DFT results

HSE06 predicts that the point defect La_Zr in orthorhombic ZrO2 (space group Pca21) has a nearest-neighbour La–O distance, charge state +1 of 2.31 Å, a magnitude of the La displacement from its lattice site for defect charge +1 of 0.22 Å, a nearest-neighbour La–O distance, charge state -1 of 2.24 Å and a magnitude of the La displacement from its lattice site for defect charge -1 of 0.13 Å.
DD-RSH-CAM predicts that the point defect La_Ti in rutile TiO2 (space group P42/mnm) has a nearest-neighbour La–O distance, charge state +1 of 2.22 Å, a magnitude of the La displacement from its lattice site for defect charge +1 of 0.55 Å, a nearest-neighbour La–O distance, charge state -1 of 2.23 Å and a magnitude of the La displacement from its lattice site for defect charge -1 of 0.31 Å.
DD-RSH-CAM predicts that the point defect La_Zn in tetragonal Zn2SnO4 (space group P4122) (Wyckoff position 4c, coordinated by 4 O at an average distance of 1.99 Å) has a nearest-neighbour La–O distance, charge state +1 of 2.20 Å and a magnitude of the La displacement from its lattice site for defect charge +1 of 0.05 Å.
r²SCAN gives La on Ge's site in α-quartz GeO2 (space group P3121) (remark: this charge state isn't settled) a nearest-neighbour La–O distance, charge state -1 of 2.24 Å and a magnitude of the La displacement from its lattice site for defect charge -1 of 0.34 Å.
r²SCAN gives La on Zr's site in Pb2ZrTiO6 (space group R3m) (remark: this charge state isn't settled) a nearest-neighbour La–O distance, charge state +3 of 2.22 Å, a magnitude of the La displacement from its lattice site for defect charge +3 of 0.28 Å, a nearest-neighbour La–O distance, charge state -1 of 2.26 Å and a magnitude of the La displacement from its lattice site for defect charge -1 of 0.07 Å.
r²SCAN gives the point defect La_Mg in MgAl2O4 spinel (remark: this charge state isn't settled) a nearest-neighbour La–O distance, charge state 0 of 2.20 Å and a magnitude of the La displacement from its lattice site for defect charge 0 of 0.01 Å.